Calculated properties

compound & symmetry & system & theory & result \\
\hline
LaPt$_2$Si$_2$(100) slab & P4/nmm, #129 & 8.6-Å-thick slab & DFT (PBE) & average nearest-neighbor distance ⟨d$_{NN}$⟩ 2.580 angstrom; film thickness measured between the outermost atomic centers 6.672 angstrom; minimum interatomic distance 2.424 angstrom \\
Zr$_2$PtNiSn$_2$(11$\bar{2}$0) slab & R3m, #160 & 4.4-Å-thick slab & DFT (PBE) & average nearest-neighbor distance ⟨d$_{NN}$⟩ 2.552 angstrom; film thickness measured between the outermost atomic centers 2.626 angstrom; minimum interatomic distance 2.401 angstrom \\
Fe$_2$CoO$_3$ & - & thin (001)-oriented layer, thickness ~13 Å, Ni replacing the outermost Fe atoms & DFT (PBEsol) & average nearest-neighbor distance ⟨d$_{NN}$⟩ 2.056 angstrom; thickness t measured between outermost atomic centres 10.48 angstrom; shortest interatomic distance between a substituted site and the remainder of the film 2.026 angstrom \\
hcp Hf(10$\bar{1}$0) slab & - & 5.5-Å-thick slab & r2SCAN meta-GGA & average nearest-neighbor distance ⟨d$_{NN}$⟩ 3.009 angstrom; film thickness measured between the outermost atomic centers 3.401 angstrom; minimum interatomic distance 3.009 angstrom \\
TiGa3 & - & (100) film, about 8 Å thick, with Ge for the outermost Ga & DFT (PBEsol) & average nearest-neighbor distance ⟨d$_{NN}$⟩ 2.654 angstrom; thickness t measured between outermost atomic centres 6.079 angstrom; shortest interatomic distance between a substituted site and the remainder of the film 2.646 angstrom \\
HfWN$_2$(11$\bar{2}$0) slab & P$\bar{6}$m2, #187 & 7.4-Å-thick slab & DFT (PBE) & average nearest-neighbor distance ⟨d$_{NN}$⟩ 2.123 angstrom; film thickness measured between the outermost atomic centers 6.056 angstrom; minimum interatomic distance 2.008 angstrom \\
YLuCl$_6$ & C2, #5 & two-dimensional structure, 1 layer thick & PBE+D3(BJ) & average nearest-neighbor distance ⟨d$_{NN}$⟩ 2.604 angstrom; thickness t measured between outermost atomic centres 2.955 angstrom; lattice constant a 6.768 angstrom \\
Ta$_2$NbC$_2$Si(110) slab & I4mm, #107 & 8.7-Å-thick slab & DFT (PBE) & average nearest-neighbor distance ⟨d$_{NN}$⟩ 2.195 angstrom; film thickness measured between the outermost atomic centers 7.130 angstrom; minimum interatomic distance 2.063 angstrom \\
Ge$_3$Si$_2$C(100) slab & Imm2, #44 & 5.4-Å-thick slab & DFT (PBEsol) & average nearest-neighbor distance ⟨d$_{NN}$⟩ 2.139 angstrom; film thickness measured between the outermost atomic centers 4.771 angstrom; minimum interatomic distance 1.459 angstrom \\
LiBeAs(100) slab & P4/nmm, #129 & 9.4-Å-thick slab & DFT (PBE) & average nearest-neighbor distance ⟨d$_{NN}$⟩ 2.378 angstrom; film thickness measured between the outermost atomic centers 7.734 angstrom; minimum interatomic distance 2.193 angstrom \\
SiPb(10$\bar{1}$0) slab & P6$_3$mc, #186 & 11.5-Å-thick slab & DFT (PBE) & average nearest-neighbor distance ⟨d$_{NN}$⟩ 2.695 angstrom; film thickness measured between the outermost atomic centers 9.603 angstrom; minimum interatomic distance 2.654 angstrom \\
BaCdPF(100) slab & P4/nmm, #129 & 8.7-Å-thick slab & r2SCAN meta-GGA & average nearest-neighbor distance ⟨d$_{NN}$⟩ 2.568 angstrom; film thickness measured between the outermost atomic centers 6.504 angstrom; minimum interatomic distance 2.503 angstrom \\
BiSbTe$_3$ & R3m, #160 & two-dimensional structure, 2L & PBE+D3(BJ) & average nearest-neighbor distance ⟨d$_{NN}$⟩ 3.057 angstrom; thickness t measured between outermost atomic centres 17.56 angstrom; average interlayer spacing 10.09 angstrom \\
IrPtSi$_2$(100) slab & Pmn2$_1$, #31 & 5.3-Å-thick slab & DFT (PBEsol) & average nearest-neighbor distance ⟨d$_{NN}$⟩ 2.348 angstrom; film thickness measured between the outermost atomic centers 3.394 angstrom; minimum interatomic distance 2.319 angstrom \\
Ni$_3$In$_2$Sb$_2$(001) slab & C2/m, #12 & 5.0-Å-thick slab & r2SCAN meta-GGA & average nearest-neighbor distance ⟨d$_{NN}$⟩ 2.549 angstrom; film thickness measured between the outermost atomic centers 3.178 angstrom; minimum interatomic distance 2.533 angstrom \\
YRu$_2$Si$_2$(100) slab & I4/mmm, #139 & 8.3-Å-thick slab & r2SCAN meta-GGA & average nearest-neighbor distance ⟨d$_{NN}$⟩ 2.496 angstrom; film thickness measured between the outermost atomic centers 6.256 angstrom; minimum interatomic distance 2.336 angstrom \\
In$_6$As$_5$Sb(010) slab & Cm, #8 & 19.6-Å-thick slab & DFT (PBEsol) & average nearest-neighbor distance ⟨d$_{NN}$⟩ 2.638 angstrom; film thickness measured between the outermost atomic centers 18.01 angstrom; minimum interatomic distance 2.607 angstrom \\
ScInN2 & C2/m & (010) surface, 4.9 Å film & DFT (PBE) & average nearest-neighbor distance ⟨d$_{NN}$⟩ 2.192 angstrom; film thickness measured between the outermost atomic centers 3.399 angstrom; minimum interatomic distance 2.041 angstrom \\
AgCuI$_2$(11$\bar{2}$0) slab & P3m1, #156 & 8.6-Å-thick slab & DFT (PBEsol) & average nearest-neighbor distance ⟨d$_{NN}$⟩ 2.578 angstrom; film thickness measured between the outermost atomic centers 7.353 angstrom; minimum interatomic distance 2.478 angstrom \\
Cu(111) slab & Fm$\bar{3}$m, #225 & 8.2-Å-thick slab & DFT (PBEsol) & average nearest-neighbor distance ⟨d$_{NN}$⟩ 2.501 angstrom; film thickness measured between the outermost atomic centers 6.109 angstrom; minimum interatomic distance 2.501 angstrom \\
ScZn$_3$(0001) slab & P6$_3$/mmc, #194 & 6.5-Å-thick slab & DFT (PBEsol) & average nearest-neighbor distance ⟨d$_{NN}$⟩ 2.697 angstrom; film thickness measured between the outermost atomic centers 4.555 angstrom; minimum interatomic distance 2.646 angstrom \\
Mn$_3$S$_2$Se(010) slab & Immm, #71 & 4.9-Å-thick slab & DFT-LDA & average nearest-neighbor distance ⟨d$_{NN}$⟩ 2.381 angstrom; film thickness measured between the outermost atomic centers 3.008 angstrom; minimum interatomic distance 2.339 angstrom \\
La$_3$Y & - & thin (0001)-oriented layer, thickness ~9 Å, Ca replacing the outermost La atoms & DFT (PBE) & average nearest-neighbor distance ⟨d$_{NN}$⟩ 3.546 angstrom; thickness t measured between outermost atomic centres 6.165 angstrom; shortest interatomic distance between a substituted site and the remainder of the film 3.697 angstrom \\
CdZnCl4 & C2/m & sheet, 3 layers & PBE+D3(BJ) & average nearest-neighbor distance ⟨d$_{NN}$⟩ 2.508 angstrom; thickness t measured between outermost atomic centres 14.58 angstrom; average interlayer spacing 5.854 angstrom \\
gamma-Y$_2$Si$_2$O$_7$(010) slab & - & 5.4-Å-thick slab & r2SCAN meta-GGA & average nearest-neighbor distance ⟨d$_{NN}$⟩ 1.729 angstrom; film thickness measured between the outermost atomic centers 4.177 angstrom; minimum interatomic distance 1.615 angstrom \\
TaNbCN & R3m & (11-20) surface, 6.3 Å film & DFT (PBEsol) & average nearest-neighbor distance ⟨d$_{NN}$⟩ 2.086 angstrom; film thickness measured between the outermost atomic centers 4.758 angstrom; minimum interatomic distance 2.024 angstrom \\
PbSn$_3$O$_4$ & Amm2, #38 & two-dimensional structure, 2L & PBE+D3(BJ) & average nearest-neighbor distance ⟨d$_{NN}$⟩ 2.219 angstrom; thickness t measured between outermost atomic centres 7.316 angstrom; average interlayer spacing 4.909 angstrom \\
ordered Zr$_{0.25}$Ti$_{0.75}$NCl & Cmm2, #35 & two-dimensional structure, 2L & PBE+D3(BJ) & average nearest-neighbor distance ⟨d$_{NN}$⟩ 2.164 angstrom; thickness t measured between outermost atomic centres 13.20 angstrom; average interlayer spacing 7.855 angstrom \\
IrCuAl$_4$(100) slab & I422, #97 & 6.0-Å-thick slab & DFT (PBEsol) & average nearest-neighbor distance ⟨d$_{NN}$⟩ 2.460 angstrom; film thickness measured between the outermost atomic centers 4.969 angstrom; minimum interatomic distance 2.438 angstrom \\
Pt2GeSi & P21/m & (010) surface, 5.5 Å film & DFT (PBE) & average nearest-neighbor distance ⟨d$_{NN}$⟩ 2.430 angstrom; film thickness measured between the outermost atomic centers 3.834 angstrom; minimum interatomic distance 2.384 angstrom \\
BN & Fmm2, #42 & two-dimensional structure, 4L & rev-vdW-DF2 & average nearest-neighbor distance ⟨d$_{NN}$⟩ 1.449 angstrom; thickness t measured between outermost atomic centres 9.913 angstrom; average interlayer spacing 3.304 angstrom \\
ZrPtGe(110) slab & F$\bar{4}$3m, #216 & 10.8-Å-thick slab & DFT (PBEsol) & average nearest-neighbor distance ⟨d$_{NN}$⟩ 2.588 angstrom; film thickness measured between the outermost atomic centers 8.717 angstrom; minimum interatomic distance 2.515 angstrom \\